Computed values

| compound | symmetry | case | method | remark | result |
|---|---|---|---|---|---|
| ScInO3 | R-3 | (0001) surface, 4.8 Å film | PBEsol | - | average nearest-neighbor distance ⟨dNN⟩ 2.005 Å; distance between the top and bottom atomic planes of the slab 3.123 Å; smallest interatomic separation 1.985 Å |
| MgSnSSe (11-20) surface | R3m | 3.9 Å thick layer | LDA | - | average nearest-neighbor distance ⟨dNN⟩ 2.480 Å; distance between the top and bottom atomic planes of the slab 2.032 Å; smallest interatomic separation 2.413 Å |
| ZnGeN2 (zinc germanium dinitride) | R3m | (11-20) surface, 6.4 Å thick layer | PBEsol | - | average nearest-neighbor distance ⟨dNN⟩ 1.838 Å; distance between the top and bottom atomic planes of the slab 5.316 Å; smallest interatomic separation 1.746 Å |
| TaNb2N3 (10-10) surface | R32 | 5.9 Å thick layer | PBEsol | - | average nearest-neighbor distance ⟨dNN⟩ 2.100 Å; distance between the top and bottom atomic planes of the slab 4.214 Å; smallest interatomic separation 2.033 Å |
| ZnTe (zinc telluride) | - | (110) surface, 15.0 Å thick layer | PBEsol | - | average nearest-neighbor distance ⟨dNN⟩ 2.599 Å; distance between the top and bottom atomic planes of the slab 13.26 Å; smallest interatomic separation 2.571 Å |
| Pt2Mo-type VNi2 | Immm | (100) surface, 3.8 Å film | PBE | - | average nearest-neighbor distance ⟨dNN⟩ 2.379 Å; distance between the top and bottom atomic planes of the slab 2.402 Å; smallest interatomic separation 2.209 Å |
| PbSnTe2 (110) surface | P4/mmm | 19.4 Å thick layer | PBE | - | average nearest-neighbor distance ⟨dNN⟩ 3.116 Å; distance between the top and bottom atomic planes of the slab 16.50 Å; smallest interatomic separation 3.029 Å |
| RuIrSi2 | P4/mmm | (110) surface, 19.0 Å film | r2SCAN | - | average nearest-neighbor distance ⟨dNN⟩ 2.479 Å; distance between the top and bottom atomic planes of the slab 17.08 Å; smallest interatomic separation 2.360 Å |
| CaF2 (calcium difluoride) | Pnma | (001) surface, 3.5 Å thick layer | PBEsol | - | average nearest-neighbor distance ⟨dNN⟩ 2.219 Å; distance between the top and bottom atomic planes of the slab 1.964 Å; smallest interatomic separation 2.219 Å |
| ordered AlP0.5As0.5 (11-20) surface | R3m | 9.9 Å thick layer | PBE | - | average nearest-neighbor distance ⟨dNN⟩ 2.383 Å; distance between the top and bottom atomic planes of the slab 8.552 Å; smallest interatomic separation 2.330 Å |
| CoPtPdNi (110) surface | P4mm | 3.8 Å thick layer | PBEsol | - | average nearest-neighbor distance ⟨dNN⟩ 2.468 Å; distance between the top and bottom atomic planes of the slab 1.937 Å; smallest interatomic separation 2.395 Å |
| PrCuAl3 (100) surface | I4mm | 4.2 Å thick layer | PBEsol | - | average nearest-neighbor distance ⟨dNN⟩ 2.559 Å; distance between the top and bottom atomic planes of the slab 2.478 Å; smallest interatomic separation 2.405 Å |
| orthorhombic silver indium disulfide (110) surface | - | 10.6 Å thick layer | r2SCAN | - | average nearest-neighbor distance ⟨dNN⟩ 2.426 Å; distance between the top and bottom atomic planes of the slab 10.91 Å; smallest interatomic separation 2.337 Å |
| BiNbS2Se2 | Pm | sheet, 1 layer | PBE+D3(BJ) | - | average nearest-neighbor distance ⟨dNN⟩ 2.523 Å; thickness between the outermost atoms 3.195 Å; a 3.688 Å; lattice constant b 6.913 Å |
| ordered In0.5Al0.5N (110) surface | I-42d | 4.9 Å thick layer | LDA | - | average nearest-neighbor distance ⟨dNN⟩ 1.873 Å; distance between the top and bottom atomic planes of the slab 3.619 Å; smallest interatomic separation 1.791 Å |
| α-germanium(II) selenide | - | two-dimensional structure, 3-layer | rev-vdW-DF2 | - | average nearest-neighbor distance ⟨dNN⟩ 2.565 Å; thickness between the outermost atoms 13.69 Å; average interlayer spacing 5.547 Å |
| PdZnAl4 | R-3m | (11-20) surface, 8.3 Å film | PBEsol | - | average nearest-neighbor distance ⟨dNN⟩ 2.514 Å; distance between the top and bottom atomic planes of the slab 6.516 Å; smallest interatomic separation 2.470 Å |
| lautite (CuAsS) | Pnma | (001) surface, 5.4 Å thick layer | PBEsol | - | average nearest-neighbor distance ⟨dNN⟩ 2.156 Å; distance between the top and bottom atomic planes of the slab 4.056 Å; smallest interatomic separation 2.109 Å |
| Ga3P2Sb (11-20) surface | P3m1 | 4.0 Å thick layer | PBEsol | - | average nearest-neighbor distance ⟨dNN⟩ 2.345 Å; distance between the top and bottom atomic planes of the slab 3.053 Å; smallest interatomic separation 2.287 Å |
| Na2MnCl4 (010) surface | Pbam | 5.9 Å thick layer | PBEsol | - | average nearest-neighbor distance ⟨dNN⟩ 2.523 Å; distance between the top and bottom atomic planes of the slab 4.357 Å; smallest interatomic separation 2.420 Å |
| WMo2 | - | (010) thin film, ~9 Å thick ({110} of the parent cubic lattice), outermost Mo replaced by Ta | PBEsol | - | average nearest-neighbor distance ⟨dNN⟩ 2.685 Å; thickness between the outermost atoms 6.692 Å; nearest-neighbor distance between a substituted site and the rest of the film 2.681 Å |
| PdTe2 | P-3m1 | (10-10) surface, 3.5 Å film | PBEsol | - | average nearest-neighbor distance ⟨dNN⟩ 2.617 Å; distance between the top and bottom atomic planes of the slab 1.705 Å; smallest interatomic separation 2.617 Å |
| β-TaNO (001) surface | - | 10.3 Å thick layer | PBE | - | average nearest-neighbor distance ⟨dNN⟩ 1.977 Å; distance between the top and bottom atomic planes of the slab 9.948 Å; smallest interatomic separation 1.919 Å |
| AgGaO2 (silver gallate) | P3m1 | (11-20) surface, 9.6 Å thick layer | PBE | doubtful: the cells may differ in a second way, such as a distortion that only some of them made, so their differences needn't come from the stated change | average nearest-neighbor distance ⟨dNN⟩ 1.958 Å; distance between the top and bottom atomic planes of the slab 9.128 Å; smallest interatomic separation 1.787 Å |
| Ga3Sn | - | (010) thin film, ~8 Å thick, indexed on the ordered crystal's axes, outermost Sn replaced by Ge | PBE | - | average nearest-neighbor distance ⟨dNN⟩ 2.625 Å; thickness between the outermost atoms 5.135 Å; nearest-neighbor distance between a substituted site and the rest of the film 2.607 Å |
| SnBiSbTe4 | P2_1/m | two-dimensional structure, 1 layer thick | rev-vdW-DF2 | - | average nearest-neighbor distance ⟨dNN⟩ 3.062 Å; thickness between the outermost atoms 11.27 Å; a 4.374 Å; lattice constant b 7.588 Å |
| wurtzite gallium(III) antimonide (10-10) surface | P6_3mc | 11.4 Å thick layer | PBE | - | average nearest-neighbor distance ⟨dNN⟩ 2.658 Å; distance between the top and bottom atomic planes of the slab 9.439 Å; smallest interatomic separation 2.606 Å |
| orthorhombic LaScO3 | Pnma | (001) surface, 5.6 Å film | PBEsol | - | average nearest-neighbor distance ⟨dNN⟩ 2.088 Å; distance between the top and bottom atomic planes of the slab 4.560 Å; smallest interatomic separation 1.975 Å |
| CoPdNi (11-20) surface | P3m1 | 6.5 Å thick layer | PBEsol | - | average nearest-neighbor distance ⟨dNN⟩ 2.395 Å; distance between the top and bottom atomic planes of the slab 5.410 Å; smallest interatomic separation 2.315 Å |
| Heusler TiNi2Al (110) surface | - | 6.3 Å thick layer | PBE | - | average nearest-neighbor distance ⟨dNN⟩ 2.471 Å; distance between the top and bottom atomic planes of the slab 4.211 Å; smallest interatomic separation 2.423 Å |
| ordered MnS0.5Se0.5 (11-20) surface | P3m1 | 6.0 Å thick layer | PBEsol | not the ground state | average nearest-neighbor distance ⟨dNN⟩ 2.333 Å; distance between the top and bottom atomic planes of the slab 4.187 Å; smallest interatomic separation 2.256 Å |
| ordered In0.5Ga0.5Sb | - | (11-20) thin film, around 9 angstroms thick, outermost antimony swapped out for phosphorus | PBEsol | - | average nearest-neighbor distance ⟨dNN⟩ 2.541 Å; thickness between the outermost atoms 6.780 Å; nearest-neighbor distance between a substituted site and the rest of the film 2.311 Å |